First-principles data

DFT-r2SCAN predicts that orthorhombic As2Ge2Ni4Zr3 [#71] (without spin polarization) has a density of 8.11 g/cm³, a cohesive energy of 5.25 eV/atom and a states at Fermi level of 0.299 per eV per atom.
DFT-r2SCAN gives KNa8Ag4 [I4/mmm] a density of 3.06 g/cm³, an energy above competing phases of 57 meV/atom, a cohesive energy of 1.59 eV/atom and a states at Fermi level of 0.32 per eV per atom.
DFT-r2SCAN predicts that ε-VO(PO4) [Cc] has a density of 3.29 g/cm³, an energy above competing phases of -71 meV/atom and a cohesive energy of 5.61 eV/atom.
r2SCAN+rVV10 gives monoclinic As3Ge2Si [#12] a density of 4.70 g/cm³ and an energy above competing phases of 2 meV/atom.
DFT-r2SCAN predicts that orthorhombic Au2GeIn [#59] has a density of 11.64 g/cm³, an energy above competing phases of 44 meV/atom, a cohesive energy of 3.38 eV/atom and a states at Fermi level of 0.29 per eV per atom.
DFT-r2SCAN gives NaAgPdSe2 [Cmc21] a density of 6.28 g/cm³, an energy above competing phases of 20 meV/atom and a cohesive energy of 3.21 eV/atom.
DFT-r2SCAN predicts that cubic CIn2Tb6 [#225] has a density of 8.40 g/cm³, an energy above competing phases of 0 meV/atom and a states at Fermi level of 0.83 per eV per atom.
r2SCAN+rVV10 predicts that CrPSe2S2 [C2/m] has a density of 3.86 g/cm³, an energy above competing phases of 22 meV/atom and a cohesive energy of 3.65 eV/atom.
DFT-r2SCAN gives monoclinic Al3Cu7Th2 [#10] a density of 8.52 g/cm³, an energy above competing phases of -1 meV/atom, a cohesive energy of 4.52 eV/atom and a states at Fermi level of 0.47 per eV per atom.
r2SCAN+rVV10 gives rhombohedral InS2Sb [#166] a density of 5.08 g/cm³, an energy above competing phases of 107 meV/atom, a cohesive energy of 3.35 eV/atom and a states at Fermi level of 0.15 per eV per atom.
DFT-r2SCAN predicts that rhombohedral Ge7Ir3Tm [#167] has a density of 11.33 g/cm³, an energy above competing phases of 4 meV/atom and a states at Fermi level of 0.07 per eV per atom.
r2SCAN-L predicts that hexagonal Ca2Cu3Ga6 [#189] has a density of 5.66 g/cm³ and a states at Fermi level of 0.35 per eV per atom.